| compound | symmetry | system | functional | remark | result |
|---|---|---|---|---|---|
| theta-Al2O3 | C2/m | Ga on Al's site next to Hf on Al's site, in its lowest form at each charge | DD-r2SCAN | its two charges lie on unlike sites or axes; not checked against measurements | transition level above valence band (+1/-1) 6.69 eV; pressure coefficient of the transition level's height above the valence band (+1/-1) 0 meV/GPa; pressure coefficient of the transition level's depth below the conduction band (+1/-1) 45 meV/GPa |
| Mn at the hcp Ru (21-31) twin grain boundary | - | area per solute atom of 0.93 nm² | r2SCAN | this method missed its lab check | segregation energy from a substitutional site in bulk Ru (negative if bound) (most stable site) -0.38 eV |
| ruthenium interstitial in amorphous MgAl2O4 | - | charge q = +2, E_F − E_VBM = E_g/2, mean of the per-cell minimum-energy sites | r2SCAN | not checked against measurements; a learned potential made the glass | solution energy (against bulk Ru) 4.17 eV; solution energy (against a free Ru atom) -2.10 eV |
| clean m-HfO2(-111) | - | Cl atom (bonded to Mo; 2.4 Å above the adsorbate-free surface's top heavy atom) of intact adsorbed MoOCl4, areal coverage of 0.76 per square nanometer | HSE06 ΔSCF on r2SCAN+rVV10 geometries | not checked against measurements | core-level Cl 2p3/2 binding-energy shift (relative to Cl bonded to Mo in gaseous MoOCl4) -1.47 eV |
| MgAl2O4 spinel | Fd-3m | Ru substitutional on Mg (Ru_Mg) | r2SCAN with HSE06 band edges | a charge may not be stable | lowest stable charge -2 e |
| the gas-phase dissociative electron attachment e⁻ + GaCl2(NiPr2) → GaCl2⁻ + NiPr2 | - | - | r2SCAN-D4//ωB97X-D3(BJ) | not checked against measurements | thermochemical threshold energy at 0 K -0.07 eV |
| m-phase HfO2(001) on an amorphous SiO2 layer | - | Si atom (bonded to 4 O at 1.62 to 1.66 Å; 2.7 Å from the defect's centre; 4.4 Å into the amorphous SiO2 from the interface) at an O vacancy (charge +2; 6.2 Å into the amorphous SiO2 from the interface) in a stack | PBEsol ΔSCF on HSE06 geometries | atoms' shifts narrowly missed their lab check; one small model of the interface; includes a wider rearrangement of the stack; atoms move off their sites; the frozen core made Si's shifts 12% too large in test molecules | final-state (screening) part of the Si 2p shift (relative to the same atom without the defect) -0.07 eV |
| Ge_2O≡Ge dangling bond near the Ge(001)/GeO2 interface | - | 0.9 Å into the Ge from interface 1, total charge 0, reaction: among the atoms of Ge-Cl + H2O, a step that breaks Ge-Cl and O-H and forms Ge-O, Ge-Cl, Ge-O and O-H | r2SCAN+rVV10 + transition-state theory with a kT/h prefactor | one path at one site in one model; a more direct path may be much lower; may include a change elsewhere in the stack; more than one step, with one saddle converged; not checked against measurements | log10 of the zero-point-corrected forward rate per second (at 125 °C) 5.7; log10 of the zero-point-corrected forward rate per second (at 400 °C) 8.9; log10 of the zero-point-corrected reverse rate per second (at 125 °C) 2.8; log10 of the zero-point-corrected reverse rate per second (at 400 °C) 7.1 |
| bare Al(111) surface | - | Si atom (bonded to 2 N and 2 C) of intact adsorbed SiMe2(NMe2)2, areal coverage of 0.91 per square nanometer | r2SCAN ΔSCF on r2SCAN+rVV10 geometries | not checked against measurements | initial-state part of the Si 2p3/2 shift (relative to Si bonded to 2 N and 2 C in gaseous SiMe2(NMe2)2, after adding the adsorbate-free surface's work function) 1.87 eV |
| interstitial H in amorphous In-Y oxide (In:Y = 5:1) | - | 12 sampled sites that can trap electrons, Fermi level at the conduction band minimum | HSE06 | a learned potential made the glass; not checked against measurements | share of sites whose stable charge is +1 100 % |
| GaN | - | Be substitutional on Ga complexed with an Al substitutional on Ga (Be_Ga–Al_Ga), charge 0, spin 1/2, about Cs symmetry, nucleus: Ga with 4 N at 1.93 to 1.95 Å, 1.94 Å from the atom with the most spin, mean of 2 alike | DD-PBE0 on HSE06 geometries | - | quadrupole coupling eQVzz/h of ⁶⁹Ga 14.3 MHz; net spin on the atom (in its Voronoi cell) -0.005 electrons |
| C on O's site with added H near the interface of amorphous Al2O3 on amorphous In3GaZn2O8 | - | 0.3 Å into the amorphous Al2O3 from interface 1 | r2SCAN | one site in one model; includes a wider rearrangement of the stack; an unsure charge correction; the passivant doesn't stay bonded at the defect; not checked against measurements | binding energy (positive if bound) relative to a free H atom (Fermi level at the VBM of amorphous In3GaZn2O8) 4.37 eV; binding energy (positive if bound) relative to a free H atom (Fermi level at mid-gap of amorphous In3GaZn2O8) 3.78 eV; binding energy (positive if bound) relative to a free H atom (Fermi level at the CBM of amorphous In3GaZn2O8) 3.19 eV |
| (CH3)3CN adsorbed on the silicon-terminated (112) face of tetragonal MoSi2 already covered with 7.3 nitrogen atoms per square nanometer | - | 1.24 nm² of surface per periodic cell | rev-vdW-DF2 | this method missed its lab check on clean surfaces; the surface itself rearranges; an adsorbed state may be short-lived; the layer has a lower arrangement that the search missed; may include a further rebuilding of the surface | formation energy (against CH4(g), NH3(g) and H2(g)) 1.88 eV |
| interstitial H in amorphous In-Hf-Zn oxide (In:Hf:Zn = 3:1:2) | - | 145-atom sample no. 3, Fermi level at the conduction band minimum, against ½H2 | DD-PBE0 | a learned potential made the glass; not checked against measurements; includes a lasting rearrangement of the glass | formation energy at the most stable site (charge -1, as a hydroxyl beside two trapped electrons) -0.56 eV |
| isolated Ag(ads) on biaxially strained Ta(110) (ε = −3%, compressive) | - | - | PBEsol | not checked against measurements | hopping diffusion barrier in the easiest direction 0.273 eV |
| orthorhombic IrSi | Pnma | vacancy-mediated Na diffusion, Si sublattice, paired with V_Si, lattice parameters b < a < c, rich limits at the elemental references or the onset of spontaneous vacancy formation, other compounds not considered | PBEsol on r2SCAN geometries | the same calculation in r2SCAN missed its lab check; may not be converged with the cell's size; an upper bound; diffusion in real samples may be far faster | activation energy of diffusion with equilibrium vacancies (Ir-rich) 3.07 eV; activation energy of diffusion with equilibrium vacancies (Si-rich) 4.52 eV |
| polar orthorhombic HfO2 (space group 29) with cation-site Be at 3.12% and compensating O vacancies on 1.56% of the O sublattice | - | -2% biaxial strain relative to the polar phase's (001) plane, lowest-energy orientation for this phase, one Hf31BeO63 SQS cell | HSE06 on r2SCAN+rVV10 geometries | not checked against measurements | energy relative to the polar Pca21 film -31.1 meV per formula unit |
| bulk BAs (F-43m) in which Ge substitutes for 3.12% of the B (N_Ge = 1.1×10²¹ cm⁻³) | - | periodic neutral impurities, r2SCAN lattice of the undoped host, spin-orbit coupling neglected | LAK on r2SCAN geometries | not checked against measurements | shift on doping of the lowest level into which the conduction band edge splits -0.121 eV; spectral weight of the lowest level into which the conduction band edge splits 89 %; shift on doping of the second-lowest level into which the conduction band edge splits -0.065 eV; spectral weight of the second-lowest level into which the conduction band edge splits 8 % |
| amorphous ternary oxide containing indium and gallium in a mole ratio of 1 to 2 | - | O atom (bonded to 2 In and 2 Ga; to 1 In and 2 Ga without the defect; 3.46 Å from the defect) at interstitial H (charge -1; as a hydroxyl; nearest metals Ga at 2.4 Å, Ga at 2.4 Å, Ga at 2.5 Å, In at 2.6 Å and Ga at 3.1 Å) | r2SCAN | not checked against measurements; a learned potential made the glass; metals trap two of the electrons, and in HSE06 such forms are almost never as stable as charge +1; includes a lasting rearrangement of the glass; without the cell's charged background, about 0.2 eV higher per unit of positive charge; with the core hole its sign may differ | initial-state O 1s binding-energy shift (relative to its element's mean in the defect-free film) -0.22 eV; initial-state O 1s binding-energy shift (relative to the same atom without the defect) 0.02 eV |
| low-density amorphous InGaZnO4 (4.75 g/cm³) | - | In atom (bonded to 5 O; 3.76 Å from the defect) at two interstitial H from a split H2 (charge 0; as one H on metal and a hydroxyl; the metals nearest to either H are Zn at 1.9 Å, In at 1.9 Å, Ga at 2.4 Å, In at 2.5 Å and Zn at 3.2 Å) | r2SCAN | such values missed their lab check, which had only other elements; a learned potential made the glass | quadrupole coupling C_Q of ¹¹⁵In -175 MHz; field-gradient asymmetry η 0.86 |
| SiO2 | P41212 | α-cristobalite structure, in shear on (010) along [100], other stresses relaxed | r2SCAN | past the first instability in r2SCAN | volume change (at 56% shear strain) -15.9 % |
| gas-phase ion-pair formation e⁻ + As(NMe2)2 → As(NMe2)⁻ + NMe2⁺ (rearranged) + e⁻ | - | - | PBE0-D3(BJ)//ωB97X-D3(BJ) | not checked against measurements | thermochemical threshold energy at 0 K 7.36 eV |
| InAl3As4 | P-43m | Hf on Al's site, an ordered alloy, in the growth that favours it most, with chemical potentials relative to the elements of -1.52 eV for Hf and -0.47 eV for Al | r2SCAN with HSE06 band edges | not checked against measurements | formation energy with Fermi level at valence band top (charge +1) 0.70 eV; formation energy with Fermi level at valence band top (charge -1) 4.66 eV; formation energy with Fermi level at valence band top (charge -2) 7.10 eV; formation energy with Fermi level in mid gap 1.78 eV |
| cubic ordered Ga0.875Al0.125As | F-43m | Bi substitutional on As (Bi_As), ordered alloy, 16e site, 4 Ga neighbours at a mean 2.46 Å | r2SCAN with HSE06 band edges | - | only stable charge 0.00 e |